DFT results

With harmonic transition-state theory on r2SCAN+rVV10//rev-vdW-DF2, we obtain for the reaction Ti(CH3CH(CH2)CH3)I3* + H* → TiI3* + CH3CH(CH3)CH3* on Al-terminated γ-TiAl(110) (remark: the same calculation in rev-vdW-DF2 missed its lab check on barriers; the energy of spin polarization is rev-vdW-DF2's; a lower path, on which other bonds change too, may exist; the slab's lower magnetic state isn't used) a 200 °C forward rate constant per site at unit coverages, log10(k/s⁻¹) of -2.9, a 300 °C forward rate constant per site at unit coverages, log10(k/s⁻¹) of 0.1, a 400 °C forward rate constant per site at unit coverages, log10(k/s⁻¹) of 2.3 and a common logarithm of the rate constant of the back reaction in s⁻¹ per site, at 300 °C and unit coverages of -2.5.

With HISS, we obtain for interstitial hydrogen near the interface between GeO₂ and Ge(001) (1.7 Å from interface 1 in a-GeO₂, bonded to 1 O for q = +1 and to 1 H for q = -1) (remark: one site in one model; its rebonding leaves an atom further out short of a bond; the defect moves or rebonds away from this site; its depth differs with its charge; the same calculation in HSE06 missed its lab check) a thermodynamic charge-state transition energy (+1/-1) from the top of the germanium valence band of 0.67 eV.

Calculations on an In atom (neighbours O at 2.07, 2.09, 2.16, 2.21 and 2.34 Å; nearest metal Zn at 3.21 Å; 2.28 Å from the defect) at an O vacancy (charge +1; the missing O was bonded to 2 In and 2 Zn; nearest metals In at 1.8 Å, In at 2.3 Å, Zn at 2.5 Å, Zn at 2.9 Å and Zn at 2.9 Å) in amorphous indium-zinc oxide (1:3 In:Zn) with LAK on r2SCAN geometries (remark: not checked against measurements; a learned potential made the glass; it may ionize in a larger cell; the isotropic part lacks core polarization; this form is never the stable one in HSE06) yield a ¹¹⁵In isotropic hyperfine coupling constant of 356 MHz, a smallest-magnitude eigenvalue of the In-115 hyperfine matrix of 344 MHz, a ¹¹⁵In HFCC (intermediate-magnitude principal component) of 347 MHz and a principal ¹¹⁵In hyperfine coupling constant of greatest magnitude of 378 MHz.

With r2SCAN, we obtain for silicon at the (112̄1)[11̄00] symmetric tilt grain boundary in hcp ruthenium (solute on the Ru site 0.7 Å away from the interface plane, boundary area of 0.84 nm² per solute atom) (remark: this method missed its lab check) a segregation energy relative to a substitutional site in bulk Ru (negative = favorable segregation) of -0.76 eV.

Calculations on α-quartz SiO₂(0001), 9.7 geminal silanols/nm², after 0.7 OH/nm² were exchanged for F (1.44 nm² supercell) with r2SCAN+rVV10 (remark: from a provisional projection) yield a mean ICOHP of the intact Si–O back bonds before modification, for surface Si bonded to 1 F of the added atoms of -8.92 eV and a mean ICOHP per intact Si–O back bond in the modified surface, surface Si carrying 1 added F of -9.12 eV.

Calculations on the reaction Y(acac)* + F* + Hacac(g) → Y(acac)2* + HF(g) at a top Y atom (originally bonded to 8 F) on YF₃ surface with (010) orientation (1.66 nm² supercell) with ωB97M-V//r2SCAN+rVV10 (remark: not checked against measurements; a state may be metastable) yield a ΔE_rxn for the ligand-uptake step of -0.07 eV.

Calculations on dissociative electron ionisation of an isolated RuCl₃(NH₂) molecule into RuCl₂(NH₂)⁺, atomic chlorine and 2 outgoing electrons with r2SCAN-D4//ωB97X-D3(BJ) (remark: not checked against measurements) yield a minimum energy thermochemically required for the reaction at 0 K of 11.14 eV.

With r2SCAN+rVV10//rev-vdW-DF2, we obtain for CH₂CH* dissociation to CH₂C* + H* at the (111) surface of iridium (remark: not checked against measurements) a reaction energy E_rxn, non-interacting separate adsorbates of -0.60 eV.

Calculations on electron-attachment-induced OH loss from gas-phase RhF(OH) giving RhF⁻ with PBE0-D3(BJ)//ωB97X-D3(BJ) (remark: not checked against measurements; a ground state's spin is unsure) yield a minimum energy thermochemically required for the reaction at 0 K of 2.14 eV.

With HSE06 on r2SCAN geometries, we obtain for an O atom (bonded to 3 In and 1 Ga; 2.81 Å from the defect) at an O vacancy holding one H (charge -1; as H on metal; the missing O was bonded to 2 Ga and 1 Zn; nearest metals Ga at 1.9 Å, Zn at 2.5 Å, Ga at 2.9 Å, Ga at 3.1 Å and In at 3.6 Å) in amorphous-phase InGaZnO₄ (remark: such values missed their lab check; a learned potential made the glass; metals trap two of the electrons, and in HSE06 such forms are almost never as stable as charge +1; includes a lasting rearrangement of the glass) a NQCC C_Q for ¹⁷O of -2.82 MHz.

With ωB97X-D3(BJ), we obtain for the gas-phase formation of Hf(CH₃O)₃(SiH₃) and CH₃OH from Hf(CH₃O)₄ and SiH₄ by silylation an entropy of activation at 298 K with respect to the free reactants (singlet channel, 1 bar standard state) of -122.8 J/(mol K) and a ΔZPE‡ (singlet, relative to separated reactants) of -0.1 kJ/mol.

Calculations on SiICH₂CHCH₂* → CH₂CHCH₂* + SiI* on Si-terminated PtSi(011) (lattice parameters b < a < c) with rev-vdW-DF2 yield a breaking C-Si bond distance at the TS of 2.45 angstrom, a TS imaginary mode frequency with a frozen slab (absolute value) of 100 cm^-1, a total net Bader charge of the adsorbed species in the TS geometry of -0.17 e and a zero-point energy correction to the forward activation energy of -0.04 eV.

With transition-state theory on CCSD(T)//PBE0-D3(BJ), we obtain for the gas-phase reaction HfBr4 + NH3 → HfBr3(NH2) + HBr (remark: not checked against measurements; the barrier from the reactants' complex may be much higher) a decadic logarithm of the rate per molecule (s⁻¹) at T = 200 °C with 100 Pa of the co-reactant of -5.3, a decadic logarithm of the rate per molecule (s⁻¹) at T = 300 °C with 100 Pa of the co-reactant of -3.8 and a decadic logarithm of the rate per molecule (s⁻¹) at T = 400 °C with 100 Pa of the co-reactant of -2.7.

With r2SCAN+rVV10, we obtain for Co-substituted polar orthorhombic Hf₀.₅Zr₀.₅O₂ with Co on 9.38% of cation sites and 4.69% of the O sites vacant to compensate it (zero stress, single Zr₁₅Hf₁₄Co₃O₆₁ SQS, single domain, axis 1 ∥ long axis, axis 3 ∥ P (fluorite reference)) (remark: not checked against measurements) a piezoelectric tensor component e33 of -0.96 C/m2, a piezoelectric tensor component e31 of 0.19 C/m2, a piezoelectric tensor component e32 of -1.12 C/m2, a piezoelectric tensor component e15 of 0.27 C/m2 and a piezoelectric tensor component e24 of 0.95 C/m2.

Calculations on a C atom (bonded to 3 H and N; one of 4 alike) of intact adsorbed SiMe2(NMe2)2 on clean monoclinic ZrO₂(1̄11) surface (θ = 0.75 nm⁻²) with HSE06 ΔSCF on r2SCAN+rVV10 geometries (remark: its lab check passed, but had no case like this) yield a C 1s binding energy (referenced to the vacuum level of the adsorbate-free surface, calibrated to one measured line) of 291.03 eV.

With r2SCAN, we obtain for the C interstitial (Cᵢ) in B-tantalum pentoxide a dNN(C–O) at q = +4 of 1.27 angstrom, a dNN(C–O) at q = 0 of 1.26 angstrom and a dNN(C–O) at q = -2 of 1.48 angstrom.

Calculations on H₂S on bare silicon(111), (2×2) with adatoms and rest atoms (molecular adsorption, coverage 0.65 nm⁻²) with r2SCAN+rVV10 (remark: this method missed its lab check; at best metastable, as a reacted form is lower in r2SCAN+rVV10) yield an adsorption energy (negative if bound) of -0.35 eV.

With r2SCAN-D4//ωB97X-D3(BJ), we obtain for the gas-phase dissociative ionization e⁻ + GaH3(NMe3) → GaH3 + NMe3⁺ + 2 e⁻ (remark: not checked against measurements) a minimum energy thermochemically required for the reaction at 0 K of 8.58 eV.

Calculations on the reaction cyclo[CH(SiI2)CHCHCHCH]* → (Cp)* + SiI2* on Si-terminated NbSi2(10-12) with optB88-vdW//rev-vdW-DF2 (remark: not checked against measurements; a bond is so stretched that an adsorbate may be little more than its pieces; the surface itself rearranges) yield a reaction energy E_rxn, non-interacting separate adsorbates of 0.35 eV.

With binary-encounter-Bethe (BEB) theory on Hartree-Fock orbitals with an ωB97M-V threshold, we obtain for gaseous XeF4 (name: xenon tetrafluoride) (remark: not checked against measurements) a total EI cross section (15 eV) of 0.0784 Å², a total EI cross section (20 eV) of 0.667 Å², a total EI cross section (30 eV) of 2.87 Å², a total EI cross section (50 eV) of 5.50 Å², a total EI cross section (70 eV) of 6.67 Å² and a total EI cross section (100 eV) of 7.25 Å².

With HSE06 on r2SCAN geometries, we obtain for an O atom (neighbours Ga at 1.90 Å (which has 5 O), Ga at 1.91 Å (4 O), Ga at 1.92 Å (3 O); 3.11 Å from the defect) at an O vacancy (charge +1; the missing O was bonded to 3 Ga; nearest metals Ga at 1.7 Å, Ga at 2.7 Å, Ga at 2.7 Å, Ga at 3.2 Å and Ga at 3.3 Å) in amorphous In-Ga oxide (In:Ga = 1:5) (remark: a learned potential made the glass; this form is never the stable one in HSE06) a spin-up minus spin-down s-electron count in the atomic PAW sphere of 0.007 electrons and a p spin population ρp inside the atom's PAW sphere of 0.042 electrons.

With r2SCAN+rVV10//rev-vdW-DF2, we obtain for N₂(a) → 2 N(a), CoSi(100), Co/Si termination (remark: the same calculation in rev-vdW-DF2 missed its lab check; the slab's lower magnetic state isn't used) an Ea from the adsorbed reactant of 2.65 eV and an ETS − E(gas-phase reactant) of 1.54 eV.

With rev-vdW-DF2, we obtain for CH on Cu(111) (supercell area of 0.9 nm²) a mean energy of formation per adsorbate from CH₄(g) and H₂(g) at 1.1 per nm² of 2.43 eV and a mean energy of formation per adsorbate from CH₄(g) and H₂(g) at 4.4 per nm² of 2.36 eV.

Calculations on the gas-phase ion-pair formation e⁻ + Zn(SMe)2 → Zn(SMe)⁺ + SMe⁻ + e⁻ with PBE0-D3(BJ)//ωB97X-D3(BJ) (remark: not checked against measurements) yield a minimum energy thermochemically required for the reaction at 0 K of 9.30 eV.